Calculated properties

## chalcopyrite AgGaS2, (1 1 0)-oriented surface, 4.0 Å thick
HSE06@PBE results
CBM depth below vacuum: 3.45 eV

## Cd3Hg2S2Te3 in R3m, (11-20) surface, 4.4 Å film
DFT-PBEsol results
CBM depth below vacuum: 3.73 eV

## BaCaCdSb2 in Cmc2_1, orthorhombic, (1 0 0)-oriented surface, 7.1 Å thick
DFT-PBEsol results
CBM depth below vacuum: 3.44 eV

## Rh2WO6 in P42/mnm, (001) surface, 18.0 Å film
hybrid DFT (HSE06) results
remark: doubtful: this k-mesh is coarse for a metal
CBM depth below vacuum: 3.65 eV

## LaSbO4 in I4_1/a, tetragonal, (0 0 1)-oriented surface, 11.6 Å thick
optB88-vdW results
CBM depth below vacuum: 4.15 eV

## Sr2CrN3 in P-1, triclinic, (0 0 1)-oriented surface, 18.1 Å thick
TASK results
CBM depth below vacuum: 1.50 eV

## Ga2SSeTe in Cc, monoclinic, (0 1 0)-oriented surface, 13.7 Å thick
DFT (LDA) results
CBM depth below vacuum: 4.60 eV

## Mg3Se2Te in Cc, (010) surface, 6.5 Å film
hybrid DFT (HSE06) results
CBM depth below vacuum: 3.03 eV

## Ca2SF2 in P-3m1, trigonal, (10-11)-oriented surface, 9.0 Å thick
DFT (r2SCAN) results
CBM depth below vacuum: 0.89 eV

## full-Heusler Sr2AuBi, (1 1 0)-oriented surface, 8.3 Å thick
DFT (r2SCAN) results
CBM depth below vacuum: 2.99 eV

## Pt2SSe3 in Pm, sheet, 1 layer
vdW-DF2 results
remark: doubtful
CBM depth below vacuum: 4.89 eV

## In2SnBr2I2 in C2/m, (001) surface, 15.0 Å film
DFT (r2SCAN) results
CBM depth below vacuum: 3.20 eV

## CuIrS2 in C2/m, monoclinic, (1 0 0)-oriented surface, 11.7 Å thick
hybrid DFT (HSE06) results
CBM depth below vacuum: 2.91 eV

## Na2Tl3Br5 in C2/m, monoclinic, (1 0 0)-oriented surface, 12.7 Å thick
DFT-PBEsol results
CBM depth below vacuum: 3.06 eV

## Cu2ZnSiO4 in C2/m, monoclinic, (0 1 0)-oriented surface, 7.0 Å thick
HSE12 results
CBM depth below vacuum: 3.01 eV

## CsNiBr3 in P6_3/mmc, hexagonal, (11-20)-oriented surface, 7.4 Å thick
DFT (LDA) results
CBM depth below vacuum: 4.49 eV